{"formula": "amorphous Si3N4, surface groups: 4.3 NH2/nm² + 4.3 NH/nm²", "case": "reaction N-H* + HfCl4 → N-HfCl3* + HCl at a full inhibitor layer of butylamine (bound by BuNH2 → C4H11N*; 1.7 per nm²), 1.16 nm² surface unit cell, gas-phase pressure of 10 Pa", "xc": "transition-state theory on optB88-vdW//r2SCAN+rVV10", "remark": "not checked against measurements; its edge-sharing tetrahedra may be unusually reactive; no saddle was found; one patch of a glass that a learned potential made; the products lie above the transition state; the slab has a lower form; with estimated vibrations", "log10 of the net rate per site in s⁻¹, ignoring competing reactions (150 °C)": 3.4, "log10 of the net rate per site in s⁻¹, ignoring competing reactions (250 °C)": 4.1, "log10 of the net rate per site in s⁻¹, ignoring competing reactions (350 °C)": 4.1}
{"formula": "amorphous SiO2 with 4.1 OH per nm²", "case": "reaction O-[C3H9Si]* + SiH2(NEt2)2 → O-SiH2(NEt2)* + [C3H9Si]NEt2 (SiH2(NEt2)2 = bis(diethylamino)silane) at a full inhibitor layer of (dimethylamino)trimethylsilane (bound by SiMe3(NMe2) + H* → SiC3H9* + C2H7N; 2.8 per nm²), 1.45 nm² cell, gas at 10 Pa", "xc": "transition-state theory on optB88-vdW//r2SCAN+rVV10", "remark": "not checked against measurements; a higher saddle may lie on the way; an unconfirmed saddle; one patch of a glass that a learned potential made; the by-product is still bonded; the slab has a lower form; with estimated vibrations", "log10 of the net rate per site in s⁻¹, ignoring competing reactions (250 °C)": -16.5}
{"formula": "clean W(110) surface", "case": "reaction AlMe2(OiPr) → AlC4H10O* + CH3* (AlMe2(OiPr) = isopropoxodimethylaluminium), 1.13 nm² surface unit cell, gas-phase pressure of 10 Pa", "xc": "transition-state theory on rev-vdW-DF2//r2SCAN+rVV10", "remark": "this method missed its lab check on sticking probabilities; an unconfirmed saddle; the product can fall back, so it assumes a further step that takes 1 s; with estimated vibrations", "log10 of the net rate per site in s⁻¹, ignoring competing reactions (150 °C)": 4.3, "log10 of the net rate per site in s⁻¹, ignoring competing reactions (250 °C)": 4.0, "log10 of the net rate per site in s⁻¹, ignoring competing reactions (350 °C)": 3.5, "log10 of the net rate per site in s⁻¹, ignoring competing reactions (450 °C)": 3.0}